With HSE06, we obtain for HgSi2O4 (space group No. 166) a calculated least direct gap of 3.57 eV, a calculated band gap with spin-orbit coupling of 2.94 eV, a density of 4.02 g/cm³ and an energy above competing phases of 33 meV/atom.

Measurements on BiCuS2 (Pnma) find a band gap of 1.65 eV. Calculations on BiCuS2 (space group Pnma) with r²SCAN+rVV10 yield a calculated least direct gap of 0.89 eV and a calculated band gap with spin-orbit coupling of 0.55 eV.

With HSE06, we obtain for Os2SiS3 (space group P-1) a calculated least direct gap of 0.70 eV and a calculated band gap with spin-orbit coupling of 0.43 eV.

With HSE06, we obtain for dehydroxylated pyrophyllite (Al2Si4O11) a calculated least direct gap of 6.13 eV.

Calculations on WTeSe (space group No. 62) with HSE06 yield a calculated least direct gap of 1.50 eV and a calculated band gap with spin-orbit coupling of 1.17 eV.

Measurements on MgS (Fm-3m) find a density of 2.68 g/cm³ (pycnometry). Calculations on MgS (space group P63/mmc) with HSE06 yield a calculated least direct gap of 4.76 eV, a density of 2.66 g/cm³ and an energy above competing phases of 14 meV/atom.

Calculations on BaPbTe2 (space group No. 141) with HSE06 yield a calculated least direct gap of 2.13 eV and a calculated band gap with spin-orbit coupling of 1.21 eV.

Calculations on Cu2Ga2GeSiS8 (space group No. 5) with HSE06 yield a calculated least direct gap of 3.14 eV, a calculated band gap with spin-orbit coupling of 3.13 eV, a density of 3.59 g/cm³ and an energy above competing phases of 17 meV/atom.

With r²SCAN+rVV10, we obtain for ReTeSe (space group P-1) a calculated least direct gap of 1.01 eV.

With HSE06, we obtain for AlTaMoO6 (space group No. 14) a calculated least direct gap of 1.84 eV.

With HSE06, we obtain for Ba10(O2)(PO4)6 (space group No. 147) a calculated least direct gap of 4.10 eV.

Calculations on CuBe2GaTe4 (space group No. 82) with HSE06 yield a calculated least direct gap of 1.82 eV, a calculated band gap with spin-orbit coupling of 1.36 eV, a density of 5.54 g/cm³ and an energy above competing phases of 14 meV/atom.